Simulation summary

compound  space group  case  method  E_rel (reference: Pm ordering, 46% unlike pairs) [meV/atom]
ordered Cd₀.₂₅Hg₀.₂₅Zn₀.₅Te  Aem2, no. 39  Cm configuration, 62% heteroatomic pairs  DFT-HSE06  -1.921
ordered Sc₀.₂₅Ga₀.₂₅Al₀.₅N  Pm, no. 6  Pm configuration, 62% heteroatomic pairs  RPA@r2SCAN  -15.99